Calculated properties

| formula | system | method | remark | result |
|---|---|---|---|---|
| structural model 2 of SiO2 on (001)-oriented Si | Si atom (bonded to 2 O at 1.61 to 1.62 Å and 2 Si at 2.42 to 2.45 Å; 0.6 Å from the defect's centre; 1.3 Å into the Si from the interface) at a regular Si-Si bond with added Cl (charge -1; 1.1 Å into the Si from the interface) in a stack | HSE06 ΔSCF | atoms' shifts narrowly missed their lab check; one small model of the interface; the passivant doesn't stay bonded at the defect; the frozen core made Si's shifts 12% too large in test molecules | core-level Si 2p binding-energy shift (relative to the same atom without the defect) -0.42 eV |
| process MnO(g) + e⁻ → Mn(g) + O⁺(g) + 2e⁻ | - | CCSD(T)//ωB97X-D3(BJ) | not checked against measurements; some of this molecule's thresholds have a large triples correction | thermochemical threshold energy at 0 K 17.20 eV |
| an adlayer of atomic F on Pt(111) | 1.29 nm² cell | RPBE//rev-vdW-DF2 | - | mean formation energy per adsorbate (14.8 per nm², against F2(g)) -1.37 eV; mean formation energy per adsorbate (17.1 per nm², against F2(g)) -1.03 eV; mean formation energy per adsorbate (17.9 per nm², against F2(g)) -0.92 eV |
| Mo(110) with a 0.5 ML p(2×1) O overlayer in threefold hollow sites | reaction TiCl4 → TiCl3* + Cl* (dissociative adsorption), 1.12 nm² cell | r2SCAN+rVV10 | the saddle covers only a later part of the step | zero-point correction to the activation barrier (from the start of the path) 0.00 eV; zero-point correction to the transition-state energy (relative to the separated reactants) 0.01 eV |
| low-density a-SiO2 | one HF molecule, at one cell's bottleneck, in a ring of 13 Si and 13 O atoms, centred 2.92 Å from the nearest atom of the undisturbed glass, closest contact H to O 2.60 Å | PBE0-D3(BJ) on r2SCAN+rVV10 geometries | not checked against measurements; the glass is a bond-switching model; a lower path may be missing | barrier to permeation (highest point of the easiest path through the glass, relative to the free gas) -0.17 eV; barrier to diffusion (highest point of the easiest path through the glass, relative to the lowest site) 0.24 eV |
| clean anatase-TiO2(101) slab | C atom (in C5HF6O2; bonded to H and 2 C) of reacted hexafluoroacetylacetone (enol) (split into C5HF6O2 (on Ti) and H (on O)), coverage 0.86 per nm² | r2SCAN on r2SCAN+rVV10 geometries | other products may be lower | Bader charge of C (ground state) 0.01 e; Bader charge of C (with the core hole, counting its charge) -1.23 e; adsorbate's gain of Bader electrons with the core hole (which overstates the charge transfer) 0.18 |
| wurtzite aluminum nitride | In dopant on an Al site paired with an Al vacancy, in the lowest form on its migration path | r2SCAN | a rival form or path lies close; not checked against measurements | lowest principal value of the elastic dipole (positive if it expands the crystal) (charge -3, Fermi level at the valence band top) -5.9 eV; middle principal value of the elastic dipole (positive if it expands the crystal) (charge -3, Fermi level at the valence band top) 33.5 eV; highest principal value of the elastic dipole (positive if it expands the crystal) (charge -3, Fermi level at the valence band top) 33.5 eV |
| C solute at the Σ3 (112)[1-10] STGB in fcc Cu | one solute atom per 0.63 nm² | PBEsol | the same calculation in r2SCAN missed its lab check | segregation energy from an interstitial site in bulk Cu (negative if bound) (most stable site) -0.61 eV |
| gas-phase dissociative electron attachment e⁻ + PhSH → Ph⁻ + SH | parent molecule: benzenethiol | PBE0-D3(BJ)//ωB97X-D3(BJ) | not checked against measurements | thermochemical threshold energy at 0 K 2.77 eV |
| amorphous InGaZnO4 | O atom (bonded to 1 In and 2 Ga; 2.76 Å from the defect) at an O vacancy holding two H (charge 0; as two H on metals; the missing O was bonded to 2 In and 1 Ga; nearest metals In at 2.0 Å, Ga at 2.0 Å, In at 2.9 Å, Ga at 3.6 Å and Ga at 3.9 Å) | LAK on r2SCAN geometries | such values missed their lab check; a learned potential made the glass; includes a lasting rearrangement of the glass | quadrupole coupling C_Q of ¹⁷O 4.52 MHz |
| formation of SiHCl2SiHF2 from SiH2Cl2 and SiF2 via gas-phase insertion | - | ωB97M-V//ωB97X-D3(BJ) | - | reaction enthalpy at 298 K -97.8 kJ/mol; Gibbs energy of reaction at 100 °C and 1 bar -38.6 kJ/mol; Gibbs energy of reaction at 200 °C and 1 bar -22.0 kJ/mol; Gibbs energy of reaction at 300 °C and 1 bar -5.6 kJ/mol; Gibbs energy of reaction at 400 °C and 1 bar 10.8 kJ/mol |
| In-Ga-Zn oxide (amorphous, 10:1:1 metal atomic ratio) | O atom (bonded to 2 In and 1 Ga; 3.95 Å from the defect) at interstitial H (charge -1; as a hydroxyl; nearest metals Zn at 2.5 Å, In at 2.6 Å, In at 2.7 Å, In at 3.4 Å and In at 3.6 Å) | r2SCAN | such values missed their lab check; a learned potential made the glass; it may ionize in a larger cell; metals trap two of the electrons, and in HSE06 such forms are almost never as stable as charge +1; includes a lasting rearrangement of the glass | quadrupole coupling C_Q of ¹⁷O 5.44 MHz; field-gradient asymmetry η 0.24 |
| polar orthorhombic (Pca21) Hf0.5Zr0.5O2 with Nb on 12.5% of the cation sites and N on 6.25% of the anion sites | stress-free, one quasi-random Hf14Zr14Nb4O60N4 cell | HSE06 | not checked against measurements | Hill bulk modulus 210 GPa; Hill shear modulus 112 GPa |
| electron-attachment-induced fragmentation of vapor-phase WO2Cl into WOCl⁻ and neutral O | - | PBE0-D3(BJ)//ωB97X-D3(BJ) | not checked against measurements; a ground state's spin is unsure | thermochemical threshold energy at 0 K 5.27 eV |
| gaseous HfH(NMe2)2⁻ | singlet, anion of: bis(dimethylamido)hydridohafnium | ωB97X-D3(BJ) | - | Hf-H distance (center to ligand) 1.926 Å; Hf-N distance (center to ligand) 2.065 Å; smallest H-Hf-N angle 109 degrees; largest H-Hf-N angle 136 degrees; N-Hf-N angle 107 degrees |
| bare TiN(100) | reaction [C4H9S]* + Ru(dmbd)(CO)3 → [C4H9S]Ru(dmbd)(CO)2* + CO (Ru(dmbd)(CO)3 = tricarbonyl(2,3-dimethylbutadiene)ruthenium) at a full inhibitor layer of butanethiol (bound by BuSH → C4H9S* + ½ H2; 5.6 per nm²), less one molecule per cell,, 1.78 nm² cell, gas at 10 Pa | transition-state theory on optB88-vdW//r2SCAN+rVV10 | not checked against measurements; from a constrained structure, not a true saddle; the reference layer relaxed to a lower form; with estimated vibrations | log10 of the reaction probability per collision (250 °C) -28.3 |